First-principles data

crystal  space group  method  remark  formation enthalpy [eV per atom]
CaNaP  P$\bar{6}$2m  optB88-vdW  -  -1.0
GaLaPd  P$\bar{6}$m2  r2SCAN+SOC  -  -0.9
BaNaO$_6$WY  F$\bar{4}$3m  HSE06  -  -2.8
KORb$_5$STe  P4mm  SevenNet-l3i5 (machine-learned potential)  -  -1.0
OsSbV  F$\bar{4}$3m  PBEsol  -  -0.1
CsIBr2  R-3m  PET-OMAD-S+D3(BJ) (machine-learned potential)  -  -1.3
AgAl$_6$Ti  P4/mmm  rSCAN  doubtful: it includes the strain energy of another functional's geometry  -0.1
HfRh2Fe  P4/mmm  HSE06  not the ground state  -0.9
CaZnOSe  P63mc  SevenNet-0+D3(BJ) (machine-learned potential)  -  -1.9
MnNb$_3$  Cmmm  HSE06  -  0.5
ZrTiZn2Cu2In2  P-4m2  LDA  -  -0.1
BaGa$_2$MgZn  I$\bar{4}$m2  SevenNet-0 (machine-learned potential)  -  -0.3